Calculated properties

- otherwise bare NiSi(010) slab (Pnma, with b the smallest lattice parameter) carrying 14.2 Br adatoms per nm², reaction Br(g) → Br(surface), in-plane supercell area: 1.13 nm2: RPBE//r2SCAN+rVV10 (remark: not checked against measurements; a rebuilt layer, which a real surface needn't reach; the starting surface has a lower form) mean reaction energy (from zero up to this coverage) -1.97 eV
- amorphous oxide with a metal composition of In:Ga:Zn = 1:3:2, Ga atom (bonded to 5 O at 1.86 to 2.02 Å), quenched sample no. 3, free of defects: r²SCAN (remark: such values missed their lab check; a learned potential made the glass) quadrupole coupling C_Q of ⁷¹Ga 23.3 MHz, field-gradient asymmetry η 0.88